Q: What does SCAN give for Vac_Si^× (site 1 of 2) in tetragonal ordered Ge0.5Si2.5N4 (I-4) (28-atom supercell)?
A: The net spin magnetization integrated over the cell is 4 μB and the largest local magnetic moment (spin contribution) is 0.554 μB.

Task: estimate the PW91 result for Ag substituting for Mg in MgPbO3 (R3c) (25% Ag).
Answer: net spin magnetization integrated over the cell 1.048 μB and largest local magnetic moment (spin contribution) 0.439 μB

Q: What does PBE give for C_N in tetragonal GeSi2N4 (I-42d) (1/16 substitution)?
A: The net spin magnetization integrated over the cell is 1 μB and the largest local magnetic moment (spin contribution) is 0.387 μB.

Task: estimate the PBEsol result for Vac_In^× (site 1 of 3) in trigonal ordered In0.5Ga0.5N (P3m1) (36-atom supercell) (remark: doubtful: the moment doesn't fit the electron count, so bands are partly filled on this k-mesh).
Answer: net spin magnetization integrated over the cell 2.897 μB and largest local magnetic moment (spin contribution) 0.471 μB

Q: What does PBEsol give for Al_Ge in orthorhombic ordered Ge0.5Si0.5O2 (C222_1) (1/4 substitution)?
A: The net spin magnetization integrated over the cell is 1 μB and the largest local magnetic moment (spin contribution) is 0.142 μB.

Q: What does PW91 give for Vac_Al^× (site 2 of 2) in trigonal ordered Al0.5Ga0.5N (P3m1) (32-atom supercell)?
A: The net spin magnetization integrated over the cell is 3 μB and the largest local magnetic moment (spin contribution) is 0.246 μB.

Q: What does PBEsol give for Sr_K in rhombohedral K2CdSe2O6 (R-3m) (12.5% Sr substitution)?
A: The net spin magnetization integrated over the cell is 0.999 μB and the largest local magnetic moment (spin contribution) is 0.287 μB.

Q: What does PBEsol give for P_S in a sheet of In6TeSe3S2 (1/6 substitution)?
A: The net spin magnetization integrated over the cell is 1 μB and the largest local magnetic moment (spin contribution) is 0.242 μB.

Q: What does LDA give for Cd_Ga in rhombohedral ordered Ga0.5Al0.5BN2 (R3m) (1/4 substitution) (remark: doubtful)?
A: The net spin magnetization integrated over the cell is 0.343 μB and the largest local magnetic moment (spin contribution) is 0.038 μB.

Q: What does PBE+D4 give for Ga_S^× in trigonal ordered GaSe0.75S0.25 (P3m1) (-2.4% biaxial strain in the (0001) plane, 32-atom supercell) (remark: doubtful: the moment doesn't fit the electron count, so bands are partly filled on this k-mesh)?
A: The net spin magnetization integrated over the cell is 0.776 μB and the largest local magnetic moment (spin contribution) is 0.260 μB.

Task: estimate the PBE result for substitutional vanadium on the titanium site in a sheet of TiS2 (1/12 substitution) (remark: doubtful: the moment doesn't fit the electron count, so bands are partly filled on this k-mesh).
Answer: net spin magnetization integrated over the cell 1.26 μB and largest local magnetic moment (spin contribution) 0.984 μB

Task: estimate the PBEsol result for O substituting for N (5-fold site) in Mg3VN3 (Cmcm) (1 in 12) (remark: doubtful: the moment doesn't fit the electron count, so bands are partly filled on this k-mesh).
Answer: net spin magnetization integrated over the cell 0.888 μB and largest local magnetic moment (spin contribution) 0.570 μB